| Crystal | Symmetry | Case | Method | Remark | Result |
|---|---|---|---|---|---|
| ordered Mg0.5Zn0.5Se | P-4m2 | titanium-on-magnesium substitution (Ti_Mg), an ordered alloy | r²SCAN+rVV10 with HSE06 band edges | this method missed its lab check | max. stable charge state q 2 e; lowest charge state that is stable 0.00 e |
| galena (lead sulfide) | - | carbon at an interstitial site (C_i) | HSE06 | a lower state may be missing; a charge may not be stable; this method missed its lab check | max. stable charge state q 4 e; lowest charge state that is stable -2 e |
| CuAu-ordered GaAlAs2 | P-4m2 | Nb on Al's site, an ordered alloy | DD-RSH-CAM | a charge may not be stable | max. stable charge state q 2 e |
| Zn4SeS3 | P-43m | Rh on Zn's site, an ordered alloy | HSE06 | - | max. stable charge state q 1 e; lowest charge state that is stable -1 e |
| Si2CN4 | Aea2 | K on Si's site | HSE06 | - | max. stable charge state q 3 e; lowest charge state that is stable -3 e |
| MgZn7Se8 | F-43m | Li on Zn's site, an ordered alloy, on the 4b site with 4 Se neighbours at a mean 2.47 Å | HSE06 | a charge may not be stable; not checked against measurements | max. stable charge state q 1 e |
| rhombohedral bismuth selenide | R-3m | calcium-on-bismuth substitution (Ca_Bi) | r²SCAN+rVV10 with HSE06 band edges | this method missed its lab check | max. stable charge state q 0.00 e; lowest charge state that is stable -1 e |
| ordered In0.5Al0.5P | P-4m2 | antimony-on-phosphorus substitution (Sb_P) | r²SCAN with HSE06 band edges | - | max. stable charge state q 1 e; lowest charge state that is stable 0.00 e |